Computed values

At the r²SCAN level, monoclinic Ag3RhF6 (space group C2/m, monoclinic) shows a hull distance of 0.0 meV per atom, a cohesive energy per atom of 3.39 eV per atom and a calculated density of 6.51 g/cm3.

At the r²SCAN level, tetragonal Mg2TiO4 (absolute temperature 300 K) shows a 50% quantile of the κL-weighted phonon frequency distribution of 79 cm^-1 and a 90% quantile of the κL-weighted phonon frequency distribution of 147 cm^-1.

At the r²SCAN level, rhombohedral Ti2FeNiSb2 (space group R3m, rhombohedral) (absolute temperature 300 K) shows a 50% quantile of the κL-weighted phonon frequency distribution of 73 cm^-1 and a 90% quantile of the κL-weighted phonon frequency distribution of 137 cm^-1.

At the r²SCAN level, L21 Ni2TiGa shows a plasma frequency ωp of 4.0 eV, a vF,rms of 0.30 ×10⁶ m/s, an ω_log of 11 meV, a ħω̄_2 of 15 meV, a λ⟨ω²⟩ of 180 meV² and a phonon energy ħω where cumulative λ(ω) reaches λ/2 of 12 meV.